Computed values

| Compound | Space group | Functional | Result | experimental value |
|---|---|---|---|---|
| Tl2VO6As | No. 26 | r²SCAN | formation energy from the elements -1.7 eV per atom | - |
| Cs2BaC2O6 | No. 166 | r²SCAN+rVV10 | formation energy from the elements -2.2 eV per atom | - |
| TlAgTeO3 | Iba2 | r²SCAN+rVV10 | V/N 17 Å³/atom | - |
| hcp osmium | - | GGA-PBE | crystal density 22.13 g/cm^3; cohesive energy per atom 8.41 eV per atom; total density of states (TDOS) at EF 0.62 per eV per atom | density = 22.61 g/cm³ (hexagonal), cohesive energy = 8.19 eV per atom (heat of sublimation) |
| LiOH (lithium hydroxide) | No. 1 | r²SCAN+rVV10 | formation energy from the elements -1.6 eV per atom | LiOH (tetragonal, P4/nmm): formation enthalpy = -484.9 kJ/mol, or -1.675 eV/atom (298 K) |
| V6BAs2 | P-62m | GGA-PBEsol | V/N 12 Å³/atom | - |
| HfTaN3 | Pnma | r²SCAN | V/N 11 Å³/atom | - |
| Bi2Ba3TeO9 | No. 5 | r²SCAN | net magnetic moment μ 0.0 μB/atom | - |
| Ca2Si (dicalcium silicide) | No. 225 | DD-RSH-CAM | theoretical VBM–CBM gap 1.1 eV | Ca2Si (Pnma): band gap = 0.9 eV (298 K) |
| Suzuki phase CdNa6Cl8 | - | r²SCAN | formation energy from the elements -2.0 eV per atom | - |
| IrLaLiO5 | No. 2 | r²SCAN | V/N 12 Å³/atom | - |
| GaGdF6 | No. 148 | r²SCAN+rVV10 | maximum on-site magnetic moment 6.85 μB; magnetization 0.74 T; energy by which FM order is favored over the best competing order 0.0 meV per magnetic atom | - |
| Cs3VO4 | I-43m | r²SCAN | V/N 24 Å³/atom | - |
| K2CsAs | No. 123 | GGA-PBE | net magnetic moment μ 0.0 μB/atom | - |
| Co4La | No. 139 | r²SCAN | net magnetic moment μ 1.3 μB/atom | - |
| Pt2La2Sb | No. 15 | r²SCAN | V/N 24 Å³/atom | - |